We ran DFT-HSE06 on a neutral missing gallium atom (site 7 of 8) in a sheet of ordered GaTe0.5Se0.25S0.25 (32-atom supercell, elemental reference states) (remark: doubtful: it includes the strain energy of another functional's geometry) and found that its ΔEf is 2.91 eV.

We ran DFT-r2SCAN on a neutral nitrogen-on-phosphorus antisite in Ga4AlN4P (Imm2) (50-atom supercell, elemental reference states) and found that its ΔEf is -1.89 eV.

When a neutral arsenic self-interstitial in Ga4N2PAs (Cm) (32-atom supercell, elemental reference states) is calculated with DFT (LDA) (remark: doubtful: it includes the strain energy of another functional's geometry), the ΔEf is 2.17 eV.

We ran DFT (LDA) on a neutral lead-on-tellurium antisite (next to 1 Mg, 2 Pb and 3 Sn) in MgPbSn2Te4 (P2/m) (32-atom supercell, elemental reference states) (remark: doubtful: it includes the strain energy of another functional's geometry) and found that its ΔEf is 1.67 eV.

When a neutral missing zirconium atom (site 1 of 3) in Zr5Ge3 (Fmmm) (Ge-rich environment, 32 atoms per supercell) is calculated with DFT-PBEsol, the ΔEf is 1.26 eV.

When a neutral O interstitial in Ta3S2 (I4/mmm) (25-atom cell, from the pure elements) is calculated with DFT-r2SCAN (remark: doubtful: it includes the strain energy of another functional's geometry), the ΔEf is -1.45 eV.

When a neutral missing ruthenium atom in BaRuIrGe2 (I-4m2) (25-atom supercell, elemental reference states) is calculated with DFT-r2SCAN, the ΔEf is 0.90 eV.

When a neutral gold-on-selenium antisite (next to 3 Au, 2 Ba and 1 Sc) in BaScAuSe3 (P2_1/m) (24-atom supercell, elemental reference states) is calculated with DFT-r2SCAN, the ΔEf is 1.90 eV.

We ran revTPSS on a neutral Se vacancy (site 2 of 3) in Hf2SSe3 (P3m1) (24-atom cell, from the pure elements) (remark: doubtful: it includes the strain energy of another functional's geometry) and found that its ΔEf is 3.79 eV.

When the neutral hydrogen interstitial in Ca3Ga5 (P2_1/m) (Ga-rich environment, 32 atoms per supercell) is calculated with DFT-r2SCAN, the ΔEf is -0.15 eV.

We ran DFT-r2SCAN on a neutral Ca-on-Au antisite in CaAu2Ge2 (I4/mmm) (25-atom cell, from the pure elements) and found that its ΔEf is -0.44 eV.

When a neutral missing gallium atom (site 2 of 3) in In4Ga3Sb7 (Imm2) (28-atom supercell, elemental reference states) is calculated with DFT (LDA) (remark: doubtful: it includes the strain energy of another functional's geometry), the ΔEf is 2.40 eV.